a regular As–As bond with a single additional H atom, near the Al2O3/As-terminated In0.5Ga0.5As(001) interface (1.2 Å into In0.5Ga0.5As from its As-terminated (001) underside, which forms interface 2 with Al2O3) was studied in hybrid DFT (HSE06) (remark: one site in one model; a lower state of another sort isn't counted; the passivant doesn't stay bonded at the defect; not checked against measurements), where its hydrogen binding energy relative to the interstitial 9.1 Å inside In0.5Ga0.5As, with the Fermi level at the valence band maximum of In0.5Ga0.5As (positive if bound) equals 1.35 eV, its dissociation energy to interstitial H 9.1 Å inside the In0.5Ga0.5As, Fermi level at the middle of the In0.5Ga0.5As band gap equals 1.35 eV and its energy to release H into an interstitial site 9.1 Å into In0.5Ga0.5As, Fermi level at the In0.5Ga0.5As conduction-band minimum equals 1.35 eV.